Simulation summary

According to r²SCAN+rVV10, the reaction Al* + 3 F* + 2 Si(CH3)3(OCH3)(g) → Al vacancy + AlF(OCH3)2(g) + 2 SiF(CH3)3(g) at a top Al atom (originally bonded to 3 F and 3 O) on fluorinated α-Al2O3(0001), with 10.2 F per nm² (in a rebuilt form of the surface, 1.37 nm² cell) (remark: this method missed its lab check on which materials etch; the starting site has a lower form; the surface has many rebuilt forms, and lower ones may exist) has a ΔE<sub>rxn</sub> per atom removed (overall reaction) of 4.64 eV.

At the r²SCAN+rVV10 level, a freestanding HfO<sub>2</sub> membrane with (110) faces and 2 cation layers, derived from the tetragonal P42/nmc polymorph (indices referred to a 3.6 × 3.6 × 5.2 Å cell, in-plane lattice parameters optimized, as-cut areas used, clean surfaces, symmetry-constrained) (remark: not checked against measurements; the film left that phase as it relaxed, and what it became depends on the search) shows a ⟨M–O⟩ bond length of 4-coordinated surface O atoms of 2.36 angstrom and an average Bader charge of surface O_4c of -1.38 e.

According to vdW-DF2, NH3 adsorbed on Mo(110), with half a layer of O in threefold hollows (2×1) (coverage 0.89 per nm², intact) (remark: not checked against measurements) has an adsorption energy, negative when adsorption is favourable of -0.89 eV.

At the rev-vdW-DF2//r²SCAN+rVV10 level, tetrakis(dimethylamido)hafnium adsorbed on a full inhibitor layer of butylamine (bound by BuNH2 → C4H10N* + ½ H2; 2.5 per nm²) on bare Ru(0001) (1.57 nm² cell) (remark: not checked against measurements) shows a non-dissociative adsorption energy (negative if bound) of -0.83 eV.